r²SCAN ΔSCF predicts that the Sc–F complex (Sc<sub>Hf</sub>–F<sub>O</sub>) in ordered Hf<sub>0.5</sub>Zr<sub>0.5</sub>O<sub>2</sub> [No. 7] (polar orthorhombic phase, Hf and Zr in alternate (001) planes, charge 0, on the O site with 2 Hf at 2.04 to 2.13 Å and 1 Zr at 2.17 Å, atom: F with 1 Sc at 2.15 Å, 1 Hf at 2.25 Å, 1 Zr at 2.28 Å and 4 O at 2.49 to 2.76 Å, part of the defect) (remark: such values missed their lab check, which had only other elements) has a F 1s core-level binding energy shift relative to substitutional F on the O site in charge state +1 of -0.49 eV, an initial-state term of ΔE<sub>B</sub>(F 1s) (reference: F on the O site, defect charge +1) of -0.50 eV and a final-state component of the F 1s CLS (vs. F_O with q = +1) of 0.01 eV.

HSE06 ΔSCF on r²SCAN+rVV10 geometries predicts that an F atom (in F4Mo; bonded to Mo; F-Mo 1.83 Å; one of 2 alike) of reacted MoF6 (split into F3Mo (on N) and 3 × F (on Si)) on bare β-Si<sub>3</sub>N<sub>4</sub> (0001) surface (coverage 0.67 per nm²) (remark: not checked against measurements; the surface is metastable, as it has a lower form; other products may be lower; less sure, as electrons probably drifted into a level that the hole pulls down) has a F 1s core-electron binding energy shift (ΔCEBE) relative to F bound to Mo in an isolated MoF<sub>6</sub> molecule of -1.97 eV.